NaEuS2O8 (P21/m)
functional: r²SCAN
field gradient Vzz (Na): -0.86 ×10²¹ V/m²
field gradient's asymmetry (Na): 0.83
quadrupole coupling size (Na): 2.16 MHz
highest NQR line (Na): 1.20 MHz

Al3Ru2 (I4/mmm)
functional: r²SCAN
field gradient Vzz (Ru): -1.72 ×10²¹ V/m²
field gradient's asymmetry (Ru): 0.00
quadrupole coupling size (Ru): 19.2 MHz
highest NQR line (Ru): 5.75 MHz

GaZn6 (R-3)
functional: r²SCAN
field gradient Vzz (Zn): 6.51 ×10²¹ V/m²
field gradient's asymmetry (Zn): 0.67
quadrupole coupling size (Zn): 19.2 MHz
highest NQR line (Zn): 5.37 MHz
field gradient Vzz (Ga): 3.51 ×10²¹ V/m²
field gradient's asymmetry (Ga): 0.00

C12H30IN6NaO6 (R-3)
functional: r²SCAN+rVV10
field gradient Vzz (Na): -0.90 ×10²¹ V/m²
field gradient's asymmetry (Na): 0.00
quadrupole coupling size (Na): 2.26 MHz
highest NQR line (Na): 1.13 MHz
field gradient Vzz (O): 15.5 ×10²¹ V/m²
field gradient's asymmetry (O): 0.91

Ba3CoNb2O9 (P-3m1)
functional: r²SCAN+U
field gradient Vzz (Co): 10.0 ×10²¹ V/m²
field gradient's asymmetry (Co): 0.00
quadrupole coupling size (Co): 102 MHz
highest NQR line (Co): 21.8 MHz
field gradient Vzz (Nb): 0.79 ×10²¹ V/m²
field gradient's asymmetry (Nb): 0.01

PuAg4F10 (I4/m)
functional: r²SCAN+U
field gradient Vzz (Ag): -10.8 ×10²¹ V/m²
field gradient's asymmetry (Ag): 0.49

Na2MgZnSb2 (Ibam)
functional: r²SCAN+rVV10
field gradient Vzz (Sb): -8.16 ×10²¹ V/m²
field gradient's asymmetry (Sb): 0.60
quadrupole coupling size (Sb): 107 MHz
highest NQR line (Sb): 30.3 MHz

Na2TlSbS4 (P-421c)
functional: r²SCAN+rVV10
field gradient Vzz (Na): -0.64 ×10²¹ V/m²
field gradient's asymmetry (Na): 0.06
quadrupole coupling size (Na): 1.61 MHz
highest NQR line (Na): 0.807 MHz
field gradient Vzz (Tl): -2.34 ×10²¹ V/m²
field gradient's asymmetry (Tl): 0.00

RhMnLi4O6 (C2)
functional: r²SCAN+U
field gradient Vzz (Mn): 1.36 ×10²¹ V/m²
field gradient's asymmetry (Mn): 0.26
quadrupole coupling size (Mn): 10.8 MHz
highest NQR line (Mn): 3.21 MHz
field gradient Vzz (Rh): -18.8 ×10²¹ V/m²
field gradient's asymmetry (Rh): 0.12

TeSe4 (Cc)
functional: r²SCAN+rVV10
field gradient Vzz (Te): -26.7 ×10²¹ V/m²
field gradient's asymmetry (Te): 0.55

AgPuF5 (C2/c)
functional: r²SCAN+U
field gradient Vzz (Ag): 9.73 ×10²¹ V/m²
field gradient's asymmetry (Ag): 0.65

Ga3PdLa2 (P63/mmc)
functional: r²SCAN
field gradient Vzz (La): 15.6 ×10²¹ V/m²
field gradient's asymmetry (La): 0.00
quadrupole coupling size (La): 77.8 MHz
highest NQR line (La): 16.7 MHz
field gradient Vzz (Pd): -1.34 ×10²¹ V/m²
field gradient's asymmetry (Pd): 0.00